r2SCAN+U predicts that the (121) surface of Mg3VO4 in P2/c (ending in Mg3VO4 over Mg3VO4) has a moment within spheres of topmost atoms (V) of 2.21 μB.
DFT-HSE06 gives the V_Y–F_O center in bixbyite Y2O3 a net spin moment (charge -2) of 0 μB.
r2SCAN with HSE06 band edges gives Li3P7 in P212121 a p type limit above valence band of 0.33 eV and a n type limit below conduction band of 1.01 eV.
DFT-r2SCAN gives a (001)-oriented Zr4BN2 surface in Cmcm (terminated by a half layer of ZrB, with Zr beneath) an outer atoms move out from slab middle (B) of -0.59 Å and an outer atoms move out from slab middle (Zr) of -0.11 Å.
DFT-HSE06 predicts that the (011) surface of Sb2S3 in P21/m (ending in 2 Sb over S, from the bulk band edges) has an electron affinity of 3.59 eV.
DFT-r2SCAN predicts that V_Sc (q = 0) in Sc2ZrN3 in P-3m1 (Sc-rich regime) has a unrelaxed formation energy of 6.59 eV and a change of net moment of 0.0 μB.
r2SCAN with HSE06 band edges predicts that P_i in SrSi7P10 in P1 (remark: further charges may be stable) has a zero phonon line (electron capture at charge +2) of 1.07 eV, a relaxation energy (electron capture at charge +2) of 0.39 eV, a mean phonon energy (electron capture at charge +2) of 32 meV, a lower bound on the Huang Rhys factor (electron capture at charge +2) of 12.1, a classical barrier to nonradiative capture (electron capture at charge +2) of 0.30 eV and an emission peak if radiative (electron capture at charge +2) of 0.68 eV.
r2SCAN+rVV10 predicts that a (001)-oriented Cd3TeSe2 surface in Fdd2 (terminated by a half layer of Cd, with TeSe2 beneath) has a mean surface energy of 0.52 J/m² and a mean tensile surface stress averaged over directions of 0.1 N/m.
r2SCAN+rVV10 predicts that MnSnSe4 in C2/m has an exfoliation energy of 18.5 meV/Å², an exfoliation energy of 74 meV/atom, an exfoliation energy from a better stacking of 20.5 meV/Å², a layer states at Fermi level of 0.08 per eV per atom and a layer band overlap of 0.09 eV.
r2SCAN with HSE06 band edges predicts that V_Ba in tetragonal BaTiO3 (remark: By its imaginary polar vibration the perfect crystal would distort at 0 K, and these numbers are for the undistorted form) has a transition level above valence band (+2/+1) of 0.48 eV and a transition level below conduction band (+2/+1) of 2.83 eV.
DFT-r2SCAN predicts that the (100) surface of MnOF2 in P21/c (ending in F over Mn, from the bulk band edges) has an ionization potential of 5.77 eV.
r2SCAN+rVV10 gives Ce2SiI2 in P-3m1 a net magnetic moment of 0.00 μB per atom.
r2SCAN+rVV10 with HSE06 band edges predicts that Zr on As's site in alpha-As2Te3 in C2/m (site 4i at 0.29 0 0.86, in the growth that favours it most) (remark: further charges may be stable) has a formation energy with Fermi level at valence band top (charge +1) of 0.38 eV, a formation energy with Fermi level at valence band top (charge -1) of 1.85 eV, a formation energy with Fermi level at valence band top (charge -2) of 2.73 eV and a formation energy with Fermi level at valence band top (charge -3) of 3.57 eV.
r2SCAN with HSE06 band edges gives Y_Bi in Y3BiO7 in P-1 (Wyckoff position 1b at (0, 0, 0.5)) (remark: further charges may be stable) a unpaired electrons (charge -1) of 1 and a unpaired electrons (charge -2) of 0.00.
DFT-r2SCAN predicts that a (111)-oriented Ti3Sn surface in Pm-3m (Ti3Sn-terminated, with Ti3Sn beneath) has a surface energy of 1.45 J/m².
DFT-HSE06 predicts that V_Be in Be2TeSe in I-42d has a transition level above valence band (0/-1) of 0.58 eV, a transition level below conduction band (0/-1) of 2.38 eV, a transition level above valence band (-1/-2) of 1.19 eV and a transition level below conduction band (-1/-2) of 1.76 eV.